| formula | symmetry | system | measured | functional | theoretical band gap [eV] |
|---|---|---|---|---|---|
| K₂RbH₂F | I4/mmm, No. 139 | - | - | LDA | 3.42 |
| AlB2-type YB2 | P6/mmm | - | band gap 0 eV (metallic, no gap) | HSE12 | 0.00 |
| YSeF | P6₃/mmc, No. 194 | - | - | r²SCAN | 2.25 |
| FePd2Cu | I4/mmm | (100) surface, 5.8 Å film | - | HSE | 0.00 |